An O atom (bonded to 1 In, 1 Ga and 1 Zn; 3.92 Å from the defect) at interstitial H (charge +1; as a hydroxyl; nearest metals Zn at 2.5 Å, In at 2.6 Å, Zn at 2.6 Å, In at 2.8 Å and In at 3.0 Å) in amorphous InGaZnO4 of low density (4.75 g/cm³) was studied in r2SCAN (remark: such values missed their lab check; a learned potential made the glass), where its ¹⁷O quadrupole coupling C_Q (eQV_zz/h) equals 3.76 MHz and its η (EFG) equals 0.86.